| crystal | case | method | remark | result |
|---|---|---|---|---|
| amorphous mixed oxide of indium, gallium and zinc in the atomic proportions 5:1:6 | In atom (neighbours O at 2.06, 2.08, 2.11 and 2.26 Å; nearest metal In at 2.97 Å; 1.98 Å from the defect) at an O vacancy holding one H (charge 0; as H on metal; the missing O was bonded to 2 In and 2 Zn; nearest metals Zn at 1.9 Å, In at 2.0 Å, In at 2.0 Å, Zn at 2.3 Å and Zn at 3.1 Å) | HSE06 on r²SCAN geometries | a learned potential made the glass; it may ionize in a larger cell; this form is never the stable one in HSE06 | l = 0 component of the spin population in the atom's PAW augmentation sphere 0.011 electrons; p-orbital spin population in the atom's PAW sphere 0.010 electrons; on-site d spin population (PAW sphere) 0.005 electrons |
| low-density amorphous InGaZnO4 (4.75 g/cm³) | H atom (neighbours Ga at 1.57 Å (which has 3 O), In at 2.17 Å (5 O); nearest O at 2.54 and 2.72 Å) at an O vacancy with one H 3.6 Å away (charge 0; as H on metal; the missing O was bonded to 1 In, 2 Ga and 1 Zn; the metals nearest to the vacant site are Ga at 1.8 Å, Zn at 2.7 Å, Ga at 3.0 Å, Ga at 3.4 Å and Ga at 3.7 Å) | r2SCAN meta-GGA | a learned potential made the glass; this form is never the stable one in HSE06 | l = 0 component of the spin population in the atom's PAW augmentation sphere 0.003 electrons |